Calculated properties

hexagonal lanthanum sesquioxide, Y_La, charge -1, spin 1/2, about Cs symmetry, nucleus: La with 7 O at 2.30 to 2.76 Å, 6.74 Å from the atom with the most spin | hybrid DFT (HSE06) (remark: hardly checked against measurements for such a metal; the defect's images may have set the spin's place; the orbital term is left out, and may be large; the isotropic part lacks core polarization) | isotropic hyperfine constant a_iso of ¹³⁹La 16.7 MHz | axial component T of the ¹³⁹La A-tensor (A∥ = a_iso + 2T) 0.27 MHz